Computed values

According to DFT-r2SCAN, NaHTeO4 (space group P21/c, monoclinic) has an effective mass of electrons of 0.56 m0. At the DFT-r2SCAN level, SrCaZr2O6 (space group P4/mmm) shows an effective mass of electrons of 0.52 m0. According to PBE+D3(BJ), MgSnO2 (space group Imma, orthorhombic) (remark: doubtful) has an effective mass of electrons of 0.40 m0. According to DFT-r2SCAN, ScAlO3 (space group R3m, rhombohedral) has an effective mass of electrons of 1.57 m0. At the optB88-vdW level, GeSi13 (space group R3m, rhombohedral) ((0001) plane strained biaxially by +2%, remaining dimensions unchanged) shows an effective mass of electrons of 0.28 m0. At the DFT-PBEsol level, GeSi5N8 (space group Pm) (-1% biaxial strain in the (010) plane) shows an effective mass of electrons of 0.49 m0. According to rVV10, Ge3Si7 (space group R3m, rhombohedral) has an effective mass of electrons of 0.28 m0. According to mBJ, BiVO4 (space group Cmmm) has an effective mass of electrons of 0.66 m0. At the DFT-PBEsol level, alpha-quartz SiO2 shows an effective mass of electrons of 0.50 m0. When SiO2 (amorphous) is measured, the electron mass is 0.5 m_e (film, tunnelling effective mass, thermally grown thin oxide, Fowler-Nordheim tunnelling). According to DFT (LDA), Hf2ZrTiO8 (space group P-42m, tetragonal) ((001) plane strained biaxially by -1.5%, remaining dimensions unchanged) has an effective mass of electrons of 1.91 m0. At the optB88-vdW level, Sr3SnTi2O9 (space group P4/mmm, tetragonal) shows an effective mass of electrons of 0.66 m0. According to PBE+D3(BJ), WSeS (space group P-6m2, hexagonal) (under biaxial strain of +2.4% in the (0001) plane) has an effective mass of electrons of 0.42 m0. At the DFT (LDA) level, SrCaPt3O8 (space group R3m, rhombohedral) shows an effective mass of electrons of 1.38 m0. According to DFT-r2SCAN, Mg2Zn3O5 (space group R3m, rhombohedral) has an effective mass of electrons of 0.26 m0. At the DFT-PBE level, SnGe2O6 (space group C2, monoclinic) (under biaxial strain of -1% in the (010) plane) shows an effective mass of electrons of 0.41 m0. At the DFT-PBEsol level, GaP shows an effective mass of electrons of 0.30 m0. Experimentally, it has an electron mass of 0.25 m_e (n-type, cyclotron mass, B along [100], pulsed-field cyclotron resonance). According to DFT-PBEsol, SrCaO2 (space group P-6m2) (+2% uniaxial strain along [1-100]) (remark: doubtful) has an effective mass of electrons of 0.74 m0. According to DFT-PBE, TaNb2PO10 (space group P4mm, tetragonal) has an effective mass of electrons of 0.37 m0. According to DFT (LDA), ZnSiN2 (space group P21/c, monoclinic) ((001) plane strained biaxially by -1.5%, remaining dimensions unchanged) has an effective mass of electrons of 0.40 m0. At the revPBE+D3(BJ) level, PbSiI6 (space group C2) shows an effective mass of electrons of 0.90 m0. According to DFT-PBE, tridymite-type AlPO4 (space group P63mc, hexagonal) has an effective mass of electrons of 0.60 m0. At the PBEsol+D3(BJ) level, InGaSe2 (space group R3m, rhombohedral) shows an effective mass of electrons of 0.07 m0. At the PBE+D3 level, MgZnAl4O8 (space group Cm, monoclinic) shows an effective mass of electrons of 0.36 m0. According to DFT (LDA), Sn5MgO6 (space group P4mm, tetragonal) (under biaxial strain of -0.8% in the (001) plane) (remark: doubtful: the gap is so narrow that the bands may be inverted) has an effective mass of electrons of 0.33 m0.